gallium selenide (GaSe) (#216) | PBE+D3(BJ) | density: 4.340 g/cm³ | mean distance to the nearest neighbour: 2.644 Å | lattice constant a: 6.106 Å | shortest distance from Ga to another atom: 2.644 Å; vs measured: GaSe (hexagonal, layered): density 5.03 g/cm³
CuNi₂Ir (#139) | DFT-PBE | density: 12.76 g/cm³ | mean distance to the nearest neighbour: 2.558 Å | lattice constant a: 7.336 Å | lattice constant c: 7.219 Å
VGeSi (I4mm) | DFT-PBE | density: 6.038 g/cm³ | mean distance to the nearest neighbour: 2.608 Å | lattice constant a: 3.218 Å | lattice constant c: 8.057 Å | mean distance from the V site to its 10 nearest neighbours: 2.644 Å
Al₄NiAg₃ (#146) | DFT-PBEsol | density: 6.723 g/cm³ | mean distance to the nearest neighbour: 2.542 Å | lattice constant a: 7.077 Å | lattice constant c: 8.373 Å | mean distance from the Ag site to its 13 nearest neighbours: 2.844 Å
CdI2-type nickel dioxide | PBE+D3(BJ) | density: 4.957 g/cm³ | mean distance to the nearest neighbour: 1.878 Å | lattice constant a: 2.814 Å | shortest distance from Ni to another atom: 1.878 Å
ReW₃S₆Se₂ (#156) | PBE+D3(BJ) | density: 8.446 g/cm³ | mean distance to the nearest neighbour: 2.425 Å | lattice constant a: 3.165 Å | lattice constant c: 24.65 Å | mean distance from the W site to its 6 nearest neighbours: 2.428 Å
GaInSc₂N₄ (#10) | DFT-PBE | density: 5.989 g/cm³ | mean distance to the nearest neighbour: 2.232 Å | lattice constant a: 5.434 Å | lattice constant b: 3.219 Å | lattice constant c: 5.566 Å | β of the conventional cell: 109.7 °
zinc-blende copper(I) chloride | DFT-PBE | density: 4.084 g/cm³ | mean distance to the nearest neighbour: 2.356 Å | lattice constant a: 5.440 Å | mean distance from the Cl site to its 4 nearest neighbours: 2.356 Å; vs measured: density 4.14 g/cm³ (cubic, 298 K), a = 5.406 Å (γ, cubic, 298 K)